Compound; Symmetry; Method; Mixing enthalpy with respect to P4/mmm CaSnS₂ and P4/mmm CaSnSe₂ [meV per atom]
SnCaSeS; I4̄m2, No. 119; r2SCAN meta-GGA; 9.125